Computed values

r²SCAN with semicore states gives an O atom (bonded to 1 In and 2 Ga at 1.83 to 2.16 Å) (the lower in coupling of 2 such) in amorphous phase of InGaZnO4 (3 K/ps quench) (sample 1, generated by quenching, no defect introduced) (remark: such values missed their lab check; a learned potential made the glass) a ¹⁷O C_Q of 4.13 MHz.